First-principles data

formula & symmetry & system & functional & remark & result \\
\hline
clean TiN(100) & - & reaction Ru(PhEt)(Et-chd) → Ru(PhEt)* + Et-chd* (Ru(PhEt)(Et-chd) = (1-ethyl-1,4-cyclohexadiene)(ethylbenzene)ruthenium), supercell area of 1.16 nm² & r2SCAN+rVV10 & this method missed its lab check on barriers; a lower path may exist; a lower, reacted state exists; crowded by its periodic images; other bonds change too; the saddle may be that of another motion & activation energy from the adsorbed state 1.35 eV \\
MgO & Fm-3m & B on Mg's site next to Na on Mg's site, charge 0, Cs symmetry, local vibrational mode: the highest of 4 & HSE06 at r2SCAN's lattice & its lab check passed, but had no case like this & ν$_{harm}$ 1218 cm⁻¹ \\
adsorbed Br$_{2}$ on bare Ru(0001) & - & coverage 0.99 per nm², reacted: split into 2 × Br (on Ru), 1 Br-Br bond opened & vdW-DF2 & - & shortest Br(adsorbate)-Ru(surface) bond length 2.73 Å \\
gas-phase reaction Al(vinyl)3 → AlH(vinyl)2 + C2H2 & - & - & ωB97M-V//PBE0-D3(BJ) & not checked against measurements & reaction enthalpy ΔH$_{r}$ at T = 298 K 181.6 kJ/mol; free energy change ΔG for the reaction at 298 K, 1 bar 139 kJ/mol; free energy change ΔG for the reaction at 500 K, 1 bar 108 kJ/mol; free energy change ΔG for the reaction at 700 K, 1 bar 77 kJ/mol \\
clean Al(111) surface after uptake of 1.2 N atoms/nm² & - & cell area 0.83 nm² & r2SCAN+rVV10 & a rebuilt layer, which a real surface needn't reach & average Bader charge on added N atoms coordinated to 4 Al -2.57 e; ⟨d(N–Al)⟩ for added N bonded to 4 Al 1.903 Å \\
180° wall with an (010) wall plane in the polar o-phase (Pca2_1) of Hf$_{0.75}$Zr$_{0.25}$O$_{2}$ & - & with the tetragonal pattern kept and the polar layers shifted by half a cell, cations ordered with one Zr in each 12-atom cell & r2SCAN & not checked against measurements & domain wall formation energy per unit area 347.8 mJ/m²; barrier to translate the whole wall by one step with each O remaining in its original cation tetrahedron 62.0 mJ/m²; difference in polarization between the two sides of the wall, O staying in its cation tetrahedron 104.1 μC/cm2 \\
reaction SiF$_{4}$(NH$_{3}$)(g) → SiF$_{4}$(g) + NH$_{3}$(g) & - & - & r2SCAN-D4//ωB97X-D3(BJ) & not checked against measurements & ΔE$_{diss}$(0 K) 0.35 eV \\
Si(001)-(2×1):H surface & - & band of the twist of BH2 bonded to two Ge (one mode per cell) at the reacting site after the step BH3(g) + H* → BH2* + H2(g) (at a surface Ge atom next to Ge), simulation cell of 2.4 nm² & PBEsol & the product may have lower forms & ν̃_harm 649 cm⁻¹ \\
β-Si3N4 & P63/m & C on Si's site next to Hf on Si's site, charge +1, C1 symmetry, local vibrational mode: the highest of 3, mainly a stretch of N-C & RPBE at r2SCAN's lattice & - & ν$_{harm}$ 1365 cm⁻¹ \\
gaseous Mo(OSiF(OSiH3)2)(OH)Cl4 & - & - & ωB97X-D3(BJ) & - & μ 0.64 D \\
Ga dangling bond back-bonded to three N atoms near the interface of SiO$_{2}$ on the polar faces of GaN & - & 0.7 Å into the GaN from its (0001) gallium-face interface with SiO$_{2}$ (interface 1) & HSE06 & one site in one model; this method failed its lab check on Si and SiC & vertical transition level relative to the valence band maximum of GaN, q = 0 → +1 1.85 eV; reorganisation energy released in charge state +1 after vertical charge transition from 0 1.15 eV; 1D configuration coordinate offset ΔQ, charge states +1/0 4.1 amu^½ Å \\
the gas-phase dissociation Hacnac⁺ → CH3NHC(CH)CH3⁺ (rearranged) + CH3CO & - & parent molecule: 4-methylamino-3-penten-2-one & ωB97M-V//ωB97X-D3(BJ) & not checked against measurements & dissociation energy (T = 0 K) 1.59 eV \\
Hf$_{0.5}$Zr$_{0.5}$O$_{2}$ (orthorhombic, (100) orientation) on Al$_{2}$O$_{3}$ (amorphous) & - & mean line of the regular Hf atoms inside the orthorhombic Hf0.5Zr0.5O2 in a stack & r2SCAN ΔSCF on HSE06 geometries & one small model of the interface; the alloy is an ordered stand-in & difference of the Hf 4f binding energy from that of gaseous HfF4 (the solid's counted from the valence band maximum of orthorhombic Hf0.5Zr0.5O2, and the gas's from the vacuum level) -10.84 eV \\
monoclinic ZrO$_{2}$, space group P21/c, with Te substituted on 3.12% of the cation sublattice & - & σ = 0, single SQS configuration, Zr$_{31}$TeO$_{64}$ & PBEsol & not checked against measurements & smallest pseudocubic lattice constant 5.138 Å; intermediate pseudo-cubic cell parameter 5.213 Å; largest pseudocubic lattice parameter 5.311 Å \\
perovskite LaScO3 & - & (110) film at 0% biaxial strain, space group P-1 & r2SCAN+rVV10 & not checked against measurements & energy cost of straining the stress-free cell 3.1 meV per formula unit; average in-plane stress (tensile positive) 0.0 GPa \\
Si2H6 adsorbed on Si-terminated C49-TiSi2(021) (axes a < c < b) & - & - & rev-vdW-DF2 & this method missed its lab check on binding energies & harmonic Gibbs free energy of adsorption at 10 Pa and 200 °C 0.78 eV; harmonic Gibbs free energy of adsorption at 10 Pa and 300 °C 1.01 eV; harmonic Gibbs free energy of adsorption at 10 Pa and 400 °C 1.24 eV \\
unimolecular decomposition of the isolated Al(SiH$_{3}$)Cl cation to AlCl + SiH$_{3}$⁺ & - & - & ωB97M-V//ωB97X-D3(BJ) & not checked against measurements & dissociation energy (T = 0 K) 2.17 eV \\
process MgH$_{2}$(g) + e⁻ → MgH(g) + H⁺(g) + 2e⁻ & - & - & CCSD(T)//ωB97X-D3(BJ) & not checked against measurements & thermochemical onset at 0 K 16.59 eV \\
the gas-phase dissociative ionization e⁻ + Nb(NtBu)(OH)3 → Nb(NtBu)(OH)2⁺ + OH + 2 e⁻ & - & - & ωB97M-V//ωB97X-D3(BJ) & not checked against measurements & thermochemical onset at 0 K 11.80 eV \\
bare (110)-oriented tungsten surface & - & C atom (in C6H15O3Si; bonded to 2 H, O and C; C-O 1.44 Å, C-C 1.51 Å; one of 2 alike) of reacted Si(OEt)4 (split into C6H15O3Si (on W) and C2H5O (on W)), adsorbed at an areal density of 0.88/nm² & r2SCAN on r2SCAN+rVV10 geometries & other products may be lower & C Bader charge (ground state) 0.45 e; Bader charge of C with the core hole (hole charge included) -0.60 e; adsorbate Bader electron gain in the core-hole state (overstates charge transfer) 0.54 \\
dimerized (100) face of Si$_{0.5}$Ge$_{0.5}$ (2×1 reconstruction, every dimer atom singly H-terminated) & - & SiHCl3 adsorbed, cell footprint 1.22 nm², gas pressure set to 10 Pa & transition-state theory on ωB97M-V//r2SCAN+rVV10 & not checked against measurements; one random arrangement of the alloy & log10 of the equilibrium fractional coverage by the intact molecule at 250 °C, ignoring reactions -8.8 \\
amorphous In-Ga-Zn-O (In:Ga:Zn = 1:1:4) & - & O atom (bonded to 1 In and 3 Zn; 2.28 Å from the defect) at interstitial H (charge +1; as a hydroxyl; nearest metals In at 2.5 Å, Zn at 2.5 Å, Zn at 2.5 Å, Zn at 2.7 Å and In at 2.8 Å) & HSE06 on r2SCAN geometries & such values missed their lab check; a learned potential made the glass; includes a lasting rearrangement of the glass & ¹⁷O QCC (C_Q) 3.38 MHz \\
α-gallium(III) oxide & - & $\mathrm{Ni_{Ga}}$ center & HSE06 & less sure for a partly filled d or f shell; the host's gap may be too narrow; this method missed its lab check & transition level ε(1+/0) measured from the VBM 1.38 eV; transition level ε(1+/0) measured down from the CBM 3.26 eV; transition level ε(0/1−) measured from the VBM 1.76 eV; transition level ε(0/1−) measured down from the CBM 2.87 eV \\
gas-phase dissociation In(C5Me5)Me⁺ → InMe⁺ + C5Me5 & - & - & ωB97M-V//ωB97X-D3(BJ) & not checked against measurements & dissociation energy (T = 0 K) 2.98 eV \\